First-principles data

Q: What does DFT (r2SCAN) give for monoclinic TiN (Cm, No. 8)?
A: The mean bond length between the Ti site and its 5 nearest neighbours is 2.096 Å.